Calculated properties

Task: estimate the rev-vdW-DF2 result for the (11$\bar{2}$0) surface plane of silver chloride in R3m (4.2 Å thick film).
Answer: E$_{vac}$ − E$_{CBM}$ 4.3 eV
In the lab, AgCl (Fm-3m) shows an electron affinity of 3 eV.

Q: What does DFT (PBEsol) give for a neutral Sn-site vacancy ($\mathrm{V_{Sn}}$) (site 1 of 5) in ordered Sn$_{0.3125}$Ge$_{0.6875}$ in P1 (48 atoms per supercell)?
A: The electronic density of states near the Fermi level (within about 0.4 eV) is 0.173 states/eV per atom.

Task: estimate the HSE06 hybrid DFT result for Ag$_{3}$CuI$_{4}$ in I$\bar{4}$2m.
Answer: theoretical largest energy gap near the Fermi level 2.400 eV and theoretical HOMO-LUMO gap 2.400 eV

Q: What does optB86b-vdW give for Ir substituting for Nb (site 2 of 2) in NbSe2 in P63/mmc (1 in 12) (remark: doubtful: it includes the strain energy of another functional's geometry)?
A: The substitutional energy is 2.0 eV.

Q: What does r2SCAN meta-GGA give for Hg substituting for Ag in chalcopyrite AgGaSe2 in I-42d (1 in 10) (remark: doubtful)?
A: The substitutional energy is 1.0 eV.

Task: estimate the HSE06 hybrid DFT result for the (100) surface of Fe2NiGa in I4/mmm (5.2 Å film).
Answer: electronic density of states near the Fermi level (within about 0.2 eV) 0.271 states/eV per atom, spin polarisation in the vicinity of the Fermi level -7.59 % and largest local magnetic moment (spin contribution) 3.175 μ_B

Q: What does DFT (PBEsol) give for the (11$\bar{2}$0) surface plane of InSbTe$_{2}$ in R3m (8.6 Å thick film)?
A: The E$_{vac}$ − E$_{CBM}$ is 4.0 eV.

Task: estimate the r2SCAN meta-GGA result for CdZn$_{5}$Te$_{6}$ in Cm.
Answer: theoretical largest energy gap near the Fermi level 1.593 eV and theoretical HOMO-LUMO gap 1.593 eV

Task: estimate the MS-PBEl result for Pt-site Nb ($\mathrm{Nb_{Pt}}$) (4-fold site) in diplatinum silicide in P31m (on 1 of 18 sublattice sites).
Answer: electronic density of states near the Fermi level (within about 0.4 eV) 0.315 states/eV per atom

Task: estimate the rSCAN result for Bi-site Ta ($\mathrm{Ta_{Bi}}$) in rhombohedral BiAlO$_{3}$ (on 1 of 8 sublattice sites) (remark: doubtful: it includes the strain energy of another functional's geometry).
Answer: substitutional energy 0.2 eV

Task: estimate the HSE06 hybrid DFT result for the (110) surface plane of ordered W$_{0.5}$Mo$_{0.5}$Ge$_{2}$ in P4/mmm (7.0 Å thick film).
Answer: theoretical band gap E$_{g}$ 0.0 eV

Q: What does HSE06 hybrid DFT give for a sheet of ReOF2 in C2/m (2 layers)?
A: The theoretical band gap E$_{g}$ is 0.0 eV.

Task: estimate the r2SCAN meta-GGA result for ordered In$_{0.875}$Al$_{0.125}$P$_{0.875}$As$_{0.125}$ in Pm.
Answer: lattice parameter along the a axis 7.196 Å, lattice parameter b 4.155 Å and lattice parameter c 13.78 Å

Task: estimate the HSE06 hybrid DFT result for Te-site P ($\mathrm{P_{Te}}$) in SrAgTeF in P4/nmm (on 1 of 8 sublattice sites) (remark: doubtful).
Answer: net spin magnetisation per cell 1 μ_B

Q: What does HSE06 hybrid DFT give for the (110) surface plane of TiRhCu in I4mm (8.9 Å thick film) (remark: doubtful: it includes the strain energy of another functional's geometry)?
A: The E$_{surf}$ is 2.0 J m-2.

Task: estimate the MACE-MPA-0 (machine-learned potential) result for Sb-site Re ($\mathrm{Re_{Sb}}$) (5-fold site) in stibnite antimony trisulfide in Pnma (on 1 of 16 sublattice sites) (remark: doubtful: it includes the strain energy of another functional's geometry).
Answer: substitutional energy 1.6 eV